O vacancy with added 2 H near the interface of HfO2/SiO2 on Si(001) (model 2), top interface SiO2/Si(001), no. 1, 0.0 Å on the Si side; TASK (remark: one site in one model; shallow levels aren't counted); defect charge stable across the Si bandgap 0.00 e
the reactant complex of the gas-phase ligand exchange RhCl(CO)2 + BBr3 → RhBr(CO)2 + BBr2Cl, singlet; ωB97X-D3(BJ); entropy minus the summed entropies of the isolated reactants, all at 1 bar and 298 K -175.5 J/(mol K); Rh–B bond length (additional bond between the reactants) 2.18 Å; Mayer bond order for the additional inter-reactant Rh-B bond 0.67; q_Hirshfeld (first reactant fragment) 0.12 e
bare zinc-blende ZnS(110), etch step Br2(g) → Br (on 1 S) + Br (on 2 Zn) (Br2 breaking its Br-Br bond), 1.22 nm² cell; RPBE//r2SCAN+rVV10 (remark: not checked against measurements; a lower path may exist); E(TS) − E(adsorbed state) 0.43 eV; transition state energy with respect to the separated reactants 0.39 eV; activation energy of the reverse reaction 0.03 eV
O vacancy with added H and OH near the interface of SiO2 on Si0.5Ge0.5(001) strained to Si, z = 0.3 Å into Si0.5Ge0.5, with z = 0 at interface 1; r2SCAN (remark: one site in one model; this method missed its lab check); Si-H bond distance, charge state 0 1.510 Å; harmonic Si–H stretching wavenumber in charge state 0 2017 cm^-1; anharmonic Si–H stretching frequency, charge state 0 1934 cm^-1; harmonic ν̃(Si–D) for defect charge 0 1451 cm^-1; anharmonic Si–D stretching-mode wavenumber (q = 0) 1408 cm^-1
hexagonal GaN, Al substitutional on Ga adjacent to a Fe substitutional on Ga (Al_Ga–Fe_Ga), charge 0, spin 5/2, about C1 symmetry, nucleus: Ga with 4 N at 1.94 to 1.95 Å, 3.18 Å from the atom with the most spin, the higher in isotropic coupling's size of 2 such; HSE06 (remark: the isotropic part lacks core polarization); ⁶⁹Ga principal hyperfine coupling constant (smallest in magnitude) 5.22 MHz; intermediate-magnitude principal value of the ⁶⁹Ga hyperfine tensor 6.01 MHz; principal value of A(⁶⁹Ga) with the greatest magnitude 8.41 MHz
hydroxyl-terminated hexagonal La2O3(0001) with a surface OH density of 10.0 nm⁻², Ti atom (in C6H18N3Ti; bonded to 3 N, and to 2 O of the surface) of the adsorbed product of the step O-H* + Ti(NMe2)4 → O-Ti(NMe2)3* + HNMe2, 0.83 nm⁻² coverage; r2SCAN ΔSCF on r2SCAN+rVV10 geometries (remark: not checked against measurements; one of several forms of this termination; the surface is metastable, as it has a lower form; the product may have lower forms; a little less sure, as it converged slowly; less sure for a transition metal in a compound); core-level Ti 2p3/2 binding-energy shift (relative to Ti bonded to 4 N in gaseous Ti(NMe2)4) -0.88 eV; final-state (screening) part of the Ti 2p3/2 shift (relative to Ti bonded to 4 N in gaseous Ti(NMe2)4) -0.76 eV
V_O near the a-La2O3/a-HfO2 interface, 0.5 Å deep in the a-HfO2 layer measured from interface 1, bonded to 2 Hf and 2 La; r2SCAN (remark: one site in one model; the same calculation in HSE06 missed its lab check); effective correlation energy U (negative for negative-U behavior), charge state 0 0.50 eV; effective correlation energy U (negative for negative-U behavior), charge state -1 0.24 eV
amorphous In-Ga-Zn-O (In:Ga:Zn = 1:1:4), H on metal at an O vacancy holding one H (charge +1); HSE06 on r2SCAN geometries (remark: such values missed their lab check, which had only other elements; a learned potential made the glass; some sites include a lasting rearrangement of the glass); ²H C_Q magnitude (mean of 18 sites) 0.054 MHz; lower end of the range of ²H C_Q magnitudes at 18 sites 0.037 MHz; max. absolute ²H QCC (C_Q, 18 sites) 0.098 MHz; standard deviation (1σ) of the magnitude of the ²H quadrupolar coupling constant C_Q over 18 sites 0.017 MHz; ²H NQCC magnitude abs(C_Q), averaged over the 6 sites where it is bonded to 1 Ga and 1 Zn 0.065 MHz; ²H NQCC magnitude abs(C_Q), averaged over the 3 sites where it is bonded to 2 Zn 0.048 MHz
orthorhombic (Pca2_1) Hf0.5Zr0.5O2(001) ferroelectric capacitor with O-terminated RuO2(100) electrodes at zero bias, 8 cation planes thick, ordered alloy, rutile RuO2 strained to fit the film, abrupt single-domain model, polarization counted from cubic fluorite, with 1/2 H added for each outermost cation at its top interface, polarized away from the top interface, at the interface that the polarization points toward; r2SCAN+rVV10 (remark: not checked against measurements; the film reconstructed here); distance along the interface normal from the film's last cations to the 1st electrode layer 1.48 Å; buckling of the first electrode layer 0.53 Å; net Bader charge on the half of the electrode adjacent to the interface -2.38 e/nm²; mean O Bader charge (outermost O sites of the film) -1.15 e; max. height of film O above the film's terminating cation layer 1.26 Å
clean Ta(110) surface, band of the bend of CH bonded to two C and Ru (the 2nd highest in wavenumber of 6 such; one mode per cell) at the reacting site after the step RuCp2 → Ru(C5H5)* + C5H5*, slab model with a cell area of 1.2 nm²; PBEsol (remark: such values missed their lab check in r2SCAN+rVV10; the product may have lower forms); vibrational frequency in the harmonic approximation 1223 cm^-1
initially bare HfN(100), after adsorbing 7.4 F per nm², removal of one surface atom as HfF4(g), 0.81 nm² cell; rev-vdW-DF2//r2SCAN+rVV10 (remark: not checked against measurements; an upper bound; r2SCAN+rVV10's magnetism here may be an artefact); energy required for removal at the least strongly held site found, any ligands being taken from the surface 4.27 eV
α-cristobalite SiO2(101) with a single-silanol density of 4.9 nm⁻², band of the Hf-Cl stretch of Cl bonded to Hf (2 modes per cell) at the reacting site after the step O-HfCl3* + tBuOH → O-HfCl2(OtBu)* + HCl (earlier: HfCl4 binds at O-H and loses Cl as HCl), slab model with a cell area of 1.6 nm²; rev-vdW-DF2 (remark: such values missed their lab check in r2SCAN+rVV10; the product may have lower forms; less sure, as it couples to atoms that were held); ω_harm (intensity-weighted mean) 351 cm^-1
alpha-quartz GeO2, Hf substitutional on Ge adjacent to a Ge vacancy (Hf_Ge–V_Ge), charge 0, atom: O with 2 O at 1.41 to 1.50 Å and 1 Hf at 2.74 Å, part of the defect; r2SCAN ΔSCF (remark: such values missed their lab check); O 1s core-level shift relative to the perfect crystal 3.70 eV; initial-state term of ΔEB(O 1s) (defective minus perfect crystal) 3.87 eV; screening contribution to the O 1s binding-energy shift with respect to the pristine crystal -0.17 eV
a Ge dangling bond (backed by two Si and one Ge) with added OH near the interface of SiO2 on relaxed Si0.75Ge0.25(001), 0.9 Å into the Si0.75Ge0.25 from interface 1; TASK (remark: one site in one model; one charge is only metastable; a lower structure may be missing; the passivant also bonds to other atoms; its rebonding leaves an atom further out short of a bond; the same calculation in HSE06 missed its lab check); (+2/+1) charge transition level above the VBM of Si0.75Ge0.25 -0.38 eV; (+2/0) charge transition level above the VBM of Si0.75Ge0.25 -0.65 eV; (+1/0) charge transition level above the VBM of Si0.75Ge0.25 -0.91 eV
gas-phase silylation W((CH3)3CN)2(N(CH3)2)2 + SiH4 → W((CH3)3CN)2(N(CH3)2)(SiH3) + HN(CH3)2; ωB97M-V//ωB97X-D3(BJ); Eckart tunneling coefficient of the highest-lying transition state at 100 °C 1.2; Eckart tunneling coefficient of the highest-lying transition state at 200 °C 1.1; Eckart tunneling coefficient of the highest-lying transition state at 300 °C 1.1; Eckart tunneling coefficient of the highest-lying transition state at 400 °C 1.1
an N dangling bond (backed by three Ga) with added F near the interface of SiO2 on the polar faces of GaN, 1.1 Å into the GaN from interface 2, the N face, (000-1), of GaN against SiO2; HSE06 (remark: one site in one model; a lower structure may be missing; the passivant doesn't stay bonded at the defect; the defect moves or rebonds away from this site; this method missed its lab check); (0/-1) charge transition level above the VBM of GaN 2.10 eV; (-1/-2) charge transition level above the VBM of GaN 2.24 eV
short-circuited CoSi2(111)/Al0.67Sc0.33N(0001)/CoSi2(111) capacitor with a wurtzite film and Si-terminated electrodes, 8 cation planes thick, ordered alloy with zigzag chains of the rarer cation, fluorite-type CoSi2 strained to fit the film, abrupt single-domain model, polarized from bottom to top, with one N vacancy in the outermost layer at the top interface, one per 83 Å², neutral cell, planes counted from the interface that the polarization points away from; r2SCAN+rVV10 (remark: not checked against measurements; an electrode reconstructed); band shift ΔE in cation layer 1 (defective minus pristine, Fermi levels aligned) -0.02 eV; band shift ΔE in cation layer 2 (defective minus pristine, Fermi levels aligned) -0.04 eV; band shift ΔE in cation layer 3 (defective minus pristine, Fermi levels aligned) -0.06 eV; band shift ΔE in cation layer 4 (defective minus pristine, Fermi levels aligned) -0.09 eV; band shift ΔE in cation layer 5 (defective minus pristine, Fermi levels aligned) -0.12 eV; band shift ΔE in cation layer 6 (defective minus pristine, Fermi levels aligned) -0.13 eV
amorphous In-Ga-Zn-O (In:Ga:Zn = 3:2:1), O atom (bonded to 3 In and 1 Zn; 3.10 Å from the defect) at interstitial H (charge -1; as H on metal; nearest metals In at 1.8 Å, Zn at 2.1 Å, Ga at 2.7 Å, Zn at 3.1 Å and Ga at 3.5 Å); r2SCAN (remark: not checked against measurements; a learned potential made the glass; usually not the lowest form at this charge; without the cell's charged background, about 0.2 eV higher per unit of positive charge; with the core hole its sign may differ); O 1s XPS binding energy shift (initial-state approximation) referenced to the mean of all O sites in the defect-free film -0.38 eV; initial-state O 1s core-level binding energy shift relative to the same atom in the defect-free structure -0.18 eV
alpha-Al2O3 (R-3c), Rh in an interstitial position (Rh_i), charge +2, spin 1/2, about Ci symmetry, nucleus: Al with 6 O at 1.80 to 2.10 Å, 2.86 Å from the atom with the most spin, mean of 2 alike; r2SCAN on HSE06 geometries (remark: the isotropic part lacks core polarization); isotropic hyperfine parameter a for ²⁷Al -3.16 MHz; axial part b of the aluminum-27 hyperfine interaction (A∥ = A_iso + 2b) 0.66 MHz
elementary step Ni(PF3)3* → Ni(PF3)2* + PF3* over (Ni,Si)-terminated NiSi(010) indexed with b < a < c; harmonic transition-state theory on optB88-vdW//rev-vdW-DF2 (remark: the same calculation in rev-vdW-DF2 missed its lab check on barriers); log10 kb (s⁻¹ per site, unit coverages) at 300 °C 5.5
amorphous indium zinc oxide with an atomic In:Zn ratio of 1:5, Zn atom (bonded to 4 O; 3.85 Å from the defect) (the lower in coupling of 2 such) at two interstitial H from a split H2 (charge 0; as one H on metal and a hydroxyl; the metals nearest to either H are Zn at 1.6 Å, Zn at 2.4 Å, Zn at 2.5 Å, In at 2.6 Å and In at 2.7 Å); LAK on r2SCAN geometries (remark: such values missed their lab check; a learned potential made the glass; includes a lasting rearrangement of the glass); ⁶⁷Zn quadrupolar coupling constant C_Q 19.7 MHz
amorphous In-Ga-Zn-O (In:Ga:Zn = 2:3:1), Ga atom (bonded to 4 O; 3.08 Å from the defect) at an O vacancy holding two H (charge 0; as two H on metals; the missing O was bonded to 2 In and 2 Ga; nearest metals Ga at 2.2 Å, In at 2.3 Å, In at 2.4 Å, Ga at 2.5 Å and In at 3.4 Å); LAK on r2SCAN geometries (remark: such values missed their lab check; a learned potential made the glass); ⁷¹Ga quadrupolar coupling constant C_Q 13.0 MHz
initially bare monoclinic HfO2 (-111) surface after exchanging 6.9 O nm⁻² for 2 Br apiece, reaction O(surface) + Br2(g) → 2 Br(surface) + 1/2 O2(g), in-plane supercell area: 1.31 nm2; RPBE//r2SCAN+rVV10 (remark: not checked against measurements; a rebuilt layer, which a real surface needn't reach); mean energy of reaction for building up this coverage from zero 1.38 eV
TiAl (P4/mmm), L1_0 phase compressed along [110] with lateral and shear stresses relaxed; r2SCAN (remark: past the first instability in r2SCAN); σ_true (compression positive) at compressive strain ε = 14% 36.4 GPa; σ_true (compression positive) at compressive strain ε = 16% 45.2 GPa; σ_true (compression positive) at compressive strain ε = 18% 56.5 GPa; σ_true (compression positive) at compressive strain ε = 20% 68.0 GPa; σ_true (compression positive) at compressive strain ε = 22% 82.1 GPa; σ_true (compression positive) at compressive strain ε = 24% 97.9 GPa